- LuGa3O6 [R3]: MACE-MPA-0+D3(BJ) (machine-learned potential) GH 71.34 GPa, Young's modulus E in the Hill approximation 189.3 GPa, elastic constant C11 314.2 GPa, elastic constant C12 164.6 GPa, elastic constant C13 113.3 GPa, elastic constant C33 252.4 GPa
- MgIn3 [Pm-3m], constrained to the NaIn3 lattice: MACE-MPA-0 (machine-learned potential) GH 5.33 GPa, Young's modulus E in the Hill approximation 14.94 GPa, elastic constant C11 33.49 GPa, elastic constant C12 21.36 GPa, elastic constant C44 4.89 GPa, Poisson's ratio (Hill) 0.402